First-principles data

low-density a-InGaZnO4 model with ρ = 4.75 g·cm⁻³, O atom (bonded to 2 In and 1 Ga; 2.62 Å from the defect) at interstitial H (charge -1; as H on metal; nearest metals In at 1.9 Å, Zn at 1.9 Å, In at 2.3 Å, Ga at 3.1 Å and In at 3.3 Å)
functional: r²SCAN
remark: not checked against measurements; a learned potential made the glass; usually not the lowest form at this charge; includes a lasting rearrangement of the glass; without the cell's charged background, about 0.2 eV higher per unit of positive charge; with the core hole its sign may differ
initial-state contribution to the O 1s binding energy shift from the average over O atoms in the defect-free film: -0.51 eV
O 1s BE shift (initial state only, same atom, defective minus pristine): -0.18 eV

amorphous oxide of In and Ga in the atomic ratio 1:5, O atom (bonded to 1 In and 2 Ga; 3.68 Å from the defect) at an O vacancy (charge 0; the missing O was bonded to 2 In and 2 Ga; nearest metals In at 2.0 Å, In at 2.0 Å, Ga at 2.1 Å, Ga at 2.5 Å and Ga at 3.1 Å)
functional: r²SCAN
remark: not checked against measurements; a learned potential made the glass; with the core hole its sign may differ
initial-state contribution to the O 1s binding energy shift from the average over O atoms in the defect-free film: -0.04 eV
O 1s BE shift (initial state only, same atom, defective minus pristine): -0.05 eV

non-crystalline In–Ga–Zn oxide with [In]:[Ga]:[Zn] = 1:2:1, O atom (bonded to 1 In, 2 Ga and 1 Zn; 2.40 Å from the defect) at an O vacancy holding two H (charge +2; as one H on metal and a hydroxyl; the missing O was bonded to 1 Ga and 3 Zn; nearest metals Zn at 1.8 Å, Zn at 1.9 Å, Zn at 2.1 Å, Ga at 2.4 Å and In at 3.4 Å)
functional: r²SCAN
remark: not checked against measurements; a learned potential made the glass; without the cell's charged background, about 0.2 eV higher per unit of positive charge; with the core hole its sign may differ
initial-state contribution to the O 1s binding energy shift from the average over O atoms in the defect-free film: 0.40 eV
O 1s BE shift (initial state only, same atom, defective minus pristine): 0.79 eV

amorphous oxide of In and Zn in the atomic ratio 1:3, O atom (bonded to 1 In and 3 Zn; to 1 In and 4 Zn without the defect; 3.83 Å from the defect) at interstitial H (charge -1; as H on metal; nearest metals In at 2.0 Å, In at 2.1 Å, Zn at 2.4 Å, Zn at 2.6 Å and Zn at 2.7 Å)
functional: r²SCAN
remark: not checked against measurements; a learned potential made the glass; usually not the lowest form at this charge; without the cell's charged background, about 0.2 eV higher per unit of positive charge; with the core hole its sign may differ
initial-state contribution to the O 1s binding energy shift from the average over O atoms in the defect-free film: -0.21 eV
O 1s BE shift (initial state only, same atom, defective minus pristine): -0.14 eV

Ga2O3 with an amorphous structure, O atom (bonded to 3 Ga; 3.16 Å from the defect) at an O vacancy holding one H (charge +1; as H on metal; the missing O was bonded to 3 Ga; nearest metals Ga at 1.8 Å, Ga at 1.8 Å, Ga at 2.6 Å, Ga at 3.1 Å and Ga at 3.4 Å)
functional: r²SCAN
remark: not checked against measurements; a learned potential made the glass; without the cell's charged background, about 0.2 eV higher per unit of positive charge; with the core hole its sign may differ
initial-state contribution to the O 1s binding energy shift from the average over O atoms in the defect-free film: 0.28 eV
O 1s BE shift (initial state only, same atom, defective minus pristine): 0.03 eV

amorphous In-Ga-Zn oxide (In:Ga:Zn = 2:1:1), O atom (bonded to 1 In, 1 Ga and 1 Zn; 2.86 Å from the defect) at an O vacancy (charge 0; the missing O was bonded to 1 In, 1 Ga and 1 Zn; nearest metals Zn at 1.5 Å, Ga at 1.7 Å, In at 2.1 Å, Ga at 2.9 Å and Zn at 3.5 Å)
functional: r²SCAN
remark: not checked against measurements; a learned potential made the glass; with the core hole its sign may differ
initial-state contribution to the O 1s binding energy shift from the average over O atoms in the defect-free film: -0.40 eV
O 1s BE shift (initial state only, same atom, defective minus pristine): 0.13 eV

amorphous In-Ga-Zn oxide (In:Ga:Zn = 2:2:1), O atom (bonded to 1 In and 2 Ga; 2.58 Å from the defect) at interstitial H (charge -1; as H on metal; nearest metals In at 1.9 Å, In at 2.0 Å, Ga at 2.6 Å, Ga at 3.1 Å and In at 3.1 Å)
functional: r²SCAN
remark: not checked against measurements; a learned potential made the glass; usually not the lowest form at this charge; without the cell's charged background, about 0.2 eV higher per unit of positive charge; with the core hole its sign may differ
initial-state contribution to the O 1s binding energy shift from the average over O atoms in the defect-free film: 0.06 eV
O 1s BE shift (initial state only, same atom, defective minus pristine): -0.28 eV

non-crystalline In–Ga–Zn oxide with [In]:[Ga]:[Zn] = 2:1:2, O atom (bonded to 3 In and 1 Ga; 3.45 Å from the defect) at an O vacancy (charge 0; the missing O was bonded to 1 In, 1 Ga and 2 Zn; nearest metals Zn at 1.5 Å, Ga at 1.7 Å, In at 1.9 Å, Zn at 2.6 Å and Zn at 3.6 Å)
functional: r²SCAN
remark: not checked against measurements; a learned potential made the glass; with the core hole its sign may differ
initial-state contribution to the O 1s binding energy shift from the average over O atoms in the defect-free film: -0.03 eV
O 1s BE shift (initial state only, same atom, defective minus pristine): -0.13 eV

non-crystalline In–Ga–Zn oxide with [In]:[Ga]:[Zn] = 1:3:6, O atom (neighbours Zn at 1.94 Å (which has 4 O), Zn at 1.95 Å (5 O), Zn at 1.97 Å (4 O), In at 2.08 Å (6 O)), quenched structure 2, no defects
functional: r²SCAN
remark: not checked against measurements; a learned potential made the glass
initial-state contribution to the O 1s binding energy shift from the average over O atoms in the defect-free film: -0.37 eV

amorphous In-Ga-Zn oxide (In:Ga:Zn = 4:2:3), O atom (bonded to 4 In; 2.40 Å from the defect) at an O vacancy holding one H (charge +1; as H on metal; the missing O was bonded to 3 In; nearest metals In at 2.0 Å, In at 2.5 Å, Zn at 2.8 Å, In at 2.9 Å and In at 3.3 Å)
functional: r²SCAN
remark: not checked against measurements; a learned potential made the glass; without the cell's charged background, about 0.2 eV higher per unit of positive charge; with the core hole its sign may differ
initial-state contribution to the O 1s binding energy shift from the average over O atoms in the defect-free film: -0.28 eV
O 1s BE shift (initial state only, same atom, defective minus pristine): 0.43 eV

non-crystalline In–Ga–Zn oxide with [In]:[Ga]:[Zn] = 5:1:3, O atom (bonded to 4 In; 3.46 Å from the defect) at an O vacancy (charge 0; the missing O was bonded to 2 In, 1 Ga and 1 Zn; nearest metals Ga at 1.8 Å, In at 2.1 Å, In at 2.1 Å, Zn at 2.5 Å and Ga at 3.5 Å)
functional: r²SCAN
remark: not checked against measurements; a learned potential made the glass; with the core hole its sign may differ
initial-state contribution to the O 1s binding energy shift from the average over O atoms in the defect-free film: -0.17 eV
O 1s BE shift (initial state only, same atom, defective minus pristine): 0.07 eV

amorphous In-Ga oxide (In:Ga = 3:1), O atom (neighbours Ga at 1.92 Å (which has 4 O), In at 2.15 Å (5 O), In at 2.22 Å (6 O), In at 2.23 Å (6 O); 2.71 Å from the defect) at an O vacancy holding one H (charge +1; as H on metal; the missing O was bonded to 2 In and 2 Ga; nearest metals Ga at 2.0 Å, In at 2.1 Å, Ga at 2.3 Å, In at 2.7 Å and Ga at 3.3 Å)
functional: r²SCAN
remark: not checked against measurements; a learned potential made the glass; without the cell's charged background, about 0.2 eV higher per unit of positive charge; with the core hole its sign may differ
initial-state contribution to the O 1s binding energy shift from the average over O atoms in the defect-free film: 0.45 eV
O 1s BE shift (initial state only, same atom, defective minus pristine): 0.44 eV

non-crystalline In–Ga–Zn oxide with [In]:[Ga]:[Zn] = 3:1:2, O atom (bonded to 2 In and 1 Zn; to 2 In and 2 Zn without the defect; 2.47 Å from the defect) at interstitial H (charge +1; as a hydroxyl; nearest metals Zn at 2.5 Å, In at 2.5 Å, Zn at 2.7 Å, In at 2.8 Å and Ga at 3.5 Å)
functional: r²SCAN
remark: not checked against measurements; a learned potential made the glass; includes a lasting rearrangement of the glass; without the cell's charged background, about 0.2 eV higher per unit of positive charge; with the core hole its sign may differ
initial-state contribution to the O 1s binding energy shift from the average over O atoms in the defect-free film: 0.04 eV
O 1s BE shift (initial state only, same atom, defective minus pristine): -0.33 eV

non-crystalline In–Ga–Zn oxide with [In]:[Ga]:[Zn] = 1:1:4, O atom (neighbours Zn at 1.87 Å (which has 4 O), Zn at 1.94 Å (5 O), Zn at 2.03 Å (6 O), Ga at 2.04 Å (5 O)), quenched structure 3, no defects
functional: r²SCAN
remark: not checked against measurements; a learned potential made the glass
initial-state contribution to the O 1s binding energy shift from the average over O atoms in the defect-free film: -0.38 eV

non-crystalline In–Ga–Zn oxide with [In]:[Ga]:[Zn] = 1:3:2, O atom (bonded to 3 Ga; 3.77 Å from the defect) at interstitial H (charge -1; as a hydroxyl; nearest metals Ga at 2.3 Å, Zn at 2.5 Å, Ga at 2.8 Å, Zn at 2.8 Å and Ga at 2.9 Å)
functional: r²SCAN
remark: not checked against measurements; a learned potential made the glass; metals trap two of the electrons, and in HSE06 such forms are almost never as stable as charge +1; without the cell's charged background, about 0.2 eV higher per unit of positive charge; with the core hole its sign may differ
initial-state contribution to the O 1s binding energy shift from the average over O atoms in the defect-free film: 0.20 eV
O 1s BE shift (initial state only, same atom, defective minus pristine): 0.09 eV